First-principles data

| Formula | Symmetry | Theory | Result |
|---|---|---|---|
| Si<sub>10</sub>TaV<sub>2</sub>W<sub>2</sub> | I4/mmm, #139 | PET-MAD-S 1.6 (machine-learned potential) | elastic modulus C<sub>44</sub> 209.0 GPa; ν<sub>VRH</sub> 0.158 |
| YVN2 | P63/mmc | MACE-MPA-0 (machine-learned potential) | elastic modulus C<sub>44</sub> 38.80 GPa; ν<sub>VRH</sub> 0.316; polycrystalline longitudinal sound velocity 6.420 km s⁻¹; shear sound speed (polycrystalline) 3.332 km s⁻¹; Debye temperature from elastic constants 495.8 K |